First-principles data

Compound & Case & Method & Remark & Result \\
\hline
α-cristobalite SiO$_2$(101) with single silanols (one OH per surface Si) at 4.9 per nm² & reaction O-SiH(NMe2)2* + H → O-Si(NMe2)2* + H2 (hydrogen abstraction by a radical; following O-H* + SiH(NMe2)3 → O-SiH(NMe2)2* + HNMe2; the grafted Si is bonded to one O of the surface), 1.63 nm² supercell & ωB97M-V//r2SCAN+rVV10 & not checked against measurements & activation barrier relative to the adsorbed state 0.08 eV; relative energy of the transition state (zero = separated reactants) 0.23 eV; reverse reaction barrier relative to the adsorbed product state 0.59 eV; overall energy barrier including desorption (largest rise from any state to a later one) 0.23 eV \\
bare Si(100), with buckled dimers (p(2×2)) & reaction MgCp2 → Mg(C5H5)* + C5H5* (dissociative adsorption), 1.18 nm² supercell & RPBE//r2SCAN+rVV10 & r2SCAN+rVV10 missed its lab check on barriers & activation barrier relative to an intermediate 0.72 eV; relative energy of the transition state (zero = separated reactants) 0.33 eV; backward barrier from an intermediate 0.59 eV \\